Calculated properties

PBEsol gives ZnMn2CdTe4 (space group Cm, #8) an a of 14.61 Å, a b-axis length of 4.436 Å, a cell length c of 7.715 Å, a theoretical density of 5.383 g/cm³, a ⟨dNN⟩ of 2.682 Å and an interaxial angle β in the conventional cell of 99.99 deg. LDA predicts that MoTiN2 (space group P63/mmc, #194) (+1% biaxial strain in the (0001) plane) has an a of 2.846 Å, a cell length c of 10.94 Å, a theoretical density of 7.439 g/cm³, a ⟨dNN⟩ of 2.133 Å, a d_min(Ti–first shell) of 2.147 Å and a longest Ti–neighbour distance in the first coordination sphere of 2.147 Å. r2SCAN gives MgAl2HfO6 (space group P-3m1) an a of 3.274 Å, a cell length c of 11.30 Å, a theoretical density of 5.582 g/cm³ and a ⟨dNN⟩ of 1.895 Å. PBE predicts that Hf2BiLiO6 (space group C2/m, #12) (+0.8% biaxial strain in the (001) plane) has an a of 10.74 Å, a b-axis length of 5.755 Å, a cell length c of 5.397 Å, a theoretical density of 7.139 g/cm³, a ⟨dNN⟩ of 2.036 Å and a d_min(Hf–first shell) of 1.889 Å. PBEsol predicts that Hf3Zr3N4 (space group Cm) (+1% uniaxial strain along [001]) has an a of 15.59 Å, a b-axis length of 3.204 Å, a cell length c of 5.617 Å, a theoretical density of 10.31 g/cm³, a ⟨dNN⟩ of 2.256 Å and a d_min(Zr–first shell) of 2.273 Å. PBE+D3(BJ) predicts that Mo3ReS8 (space group Pmm2) (-0.5% uniaxial strain along [001]) has an a of 3.138 Å, a b-axis length of 12.05 Å, a cell length c of 5.425 Å, a theoretical density of 5.913 g/cm³, a ⟨dNN⟩ of 2.391 Å and a d_min(Mo–first shell) of 2.396 Å. r2SCAN predicts that InAu2 (space group P63/mmc, #194) has an a of 4.787 Å, a cell length c of 5.776 Å, a theoretical density of 14.74 g/cm³, a ⟨dNN⟩ of 2.805 Å, a d_min(In–first shell) of 2.764 Å and a longest In–neighbour distance in the first coordination sphere of 3.118 Å. PBEsol gives FeNa2O3 (space group Cmc21, #36) (+1% biaxial strain in the (001) plane) an a of 10.32 Å, a b-axis length of 6.548 Å, a cell length c of 5.005 Å, a theoretical density of 2.941 g/cm³, a ⟨dNN⟩ of 1.938 Å and a d_min(Na–first shell) of 2.321 Å. PBEsol gives Si2P2O (space group Cmc21, #36) an a of 10.03 Å, a b-axis length of 6.184 Å, a cell length c of 5.800 Å, a theoretical density of 2.477 g/cm³ and a ⟨dNN⟩ of 1.888 Å. PBEsol predicts that ThSb2 (space group P4/nmm, #129) (-0.75% biaxial strain in the (110) plane) has an a of 4.359 Å, a cell length c of 8.931 Å, a theoretical density of 9.308 g/cm³, a ⟨dNN⟩ of 3.124 Å, a d_min(Sb–first shell) of 3.064 Å and a longest Sb–neighbour distance in the first coordination sphere of 3.303 Å. Measurements on unstrained ThSb2 (Fe2As type, P4/nmm) find a = 4.35, c = 9.17 Å. PBE+D3(BJ) gives ordered Sb2S1.5Te1.5 (space group C2/m, #12) an a of 20.14 Å, a b-axis length of 4.073 Å, a cell length c of 6.905 Å, a theoretical density of 5.683 g/cm³, a ⟨dNN⟩ of 2.770 Å and an interaxial angle β in the conventional cell of 94.47 deg. r2SCAN+D3(BJ) gives WSeTe (space group P-3m1) (+2% biaxial strain in the (0001) plane) an a of 3.483 Å, a cell length c of 13.50 Å, a theoretical density of 9.140 g/cm³, a ⟨dNN⟩ of 2.615 Å, a d_min(Te–first shell) of 2.719 Å and a longest Te–neighbour distance in the first coordination sphere of 2.719 Å. PBE predicts that HfMoCo2Si2 (space group Pmc21) has an a of 3.688 Å, a b-axis length of 7.048 Å, a cell length c of 6.217 Å, a theoretical density of 9.219 g/cm³, a ⟨dNN⟩ of 2.393 Å and a d_min(Si–first shell) of 2.245 Å. PBE predicts that SnGe2N4 (space group R3m, #160) (+0.8% biaxial strain in the (0001) plane) has an a of 6.116 Å, a cell length c of 14.99 Å, a theoretical density of 6.564 g/cm³, a ⟨dNN⟩ of 2.012 Å, a d_min(N–first shell) of 1.960 Å and a longest N–neighbour distance in the first coordination sphere of 2.164 Å. PBE predicts that Zn4SnGeSi2N8 (space group P1) (-1% uniaxial strain along [100]) has an a of 5.179 Å, a b-axis length of 5.491 Å, a cell length c of 6.516 Å, a theoretical density of 5.566 g/cm³, a ⟨dNN⟩ of 1.865 Å and a d_min(Sn–first shell) of 2.032 Å. PBEsol predicts that CuNa3O2 (space group Ibam, #72) (-1.6% biaxial strain in the (001) plane) has an a of 5.197 Å, a b-axis length of 10.29 Å, a cell length c of 5.979 Å, a theoretical density of 3.419 g/cm³, a ⟨dNN⟩ of 2.089 Å and a d_min(Cu–first shell) of 1.860 Å.